Simulation summary

compound & space group & system & method & electron affinity (EA) [eV] \\
\hline
Zr$_{2}$FePdBi$_{2}$(101) slab & #122 & top layer a half-occupied layer of ZrBi, then Pd, from the bulk band edges & r²SCAN & 3.11 \\